| crystal | symmetry | functional | orientation-averaged linear CTE (100 K) [ppm/°C] | orientation-averaged linear CTE (200 K) [ppm/°C] | orientation-averaged linear CTE (300 K) [ppm/°C] | orientation-averaged linear CTE (400 K) [ppm/°C] | orientation-averaged linear CTE (500 K) [ppm/°C] | orientation-averaged linear CTE (700 K) [ppm/°C] |
|---|---|---|---|---|---|---|---|---|
| 3R-calcium disilicide | R3̄m | r2SCAN meta-GGA | 4.2 | 7.8 | 9.1 | 9.6 | 9.9 | 10.1 |